Simulation summary

beta-TeI (C2/m), scheme: MBD, parts: chains by HSE06+MBD → binding energy between chains from HSE06 with many-body dispersion 155 meV/Å